compound  space group  functional  remark  net magnetization [μB/atom]
YCuAs2  P4/nmm, tetragonal  r2SCAN+rVV10  -  0.00
Rb8Al8O15(O2)  P1, triclinic  DFT (r2SCAN)  -  0.00
TiRuB3  R-3m, rhombohedral  DFT (r2SCAN)  the magnetic order is undecided  0.00
CdZnGa3As3Se2  C2, monoclinic  r2SCAN+rVV10  -  0.00
Ti11Ta9Ge6C16As2  R-3m, rhombohedral  DFT (r2SCAN)  -  0.00
NiAu31Tl15GeAs4P28  Pm, monoclinic  DFT (r2SCAN)  -  0.00
Tl2HfO3  Cmcm  DFT (PBEsol)  -  0.00
Fe3AlSi2  P4/mmm, tetragonal  DFT (r2SCAN)  the magnetic order is undecided  0.20
TaMo2Te5I  Pmmn, orthorhombic  DFT (r2SCAN)  -  0.00
In2Ga4O9  P63/mcm, hexagonal  DFT (r2SCAN)  -  0.00
BeGeAs2  P41212  DFT (r2SCAN)  -  0.00
MgMn5O6  P21, monoclinic  r2SCANh  -  0.00
Rb3Sr2NbO6  C2/m, monoclinic  r2SCAN+rVV10  -  0.00
NaTa4Bi  P4/nmm, tetragonal  DFT (r2SCAN)  -  0.00
PdAlF7  C2221  DFT (r2SCAN)  -  0.00
FeSi64  P-43m, cubic  DFT (r2SCAN)  -  0.00
Ni3Si8  P-3m1, trigonal  DFT (r2SCAN)  -  0.00
Ga2WN4  R-3  r2SCAN+rVV10  -  0.00
Ca3CoHfO6  C2/c, monoclinic  r2SCAN+U+rVV10  -  0.00
HfZr3O8  I-42m  DFT (r2SCAN)  -  0.00
TiBeB  P63/mmc, hexagonal  DFT (r2SCAN)  -  0.00
aluminum fluoride  P1, triclinic  DFT (r2SCAN)  -  0.00
BaTi6Tc4Bi2  P4/mmm, tetragonal  DFT (r2SCAN)  -  0.00
RbNaCa2I6  R-3, rhombohedral  r2SCAN+rVV10  -  0.00
sodium antimony disulfide  P1, triclinic  hybrid DFT (HSE06)  -  0.00
Th2Fe2I  P63/mmc, hexagonal  DFT (r2SCAN)  the magnetic order is undecided  0.00
YBiO3  R3c, rhombohedral  DFT (r2SCAN)  -  0.00
LaPtThN3  Imm2, orthorhombic  DFT (r2SCAN)  -  0.00
Ba7Ga3  P63mc, hexagonal  r2SCAN+rVV10  -  0.28
BaAc3SbTe3  P4/mmm  r2SCAN+rVV10  -  0.00
Cd2Al4Cr3Te12  C2/m, monoclinic  r2SCAN+rVV10  the magnetic order is undecided  0.48
SrMgSn2O6  P42/nmc  DFT (r2SCAN)  -  0.00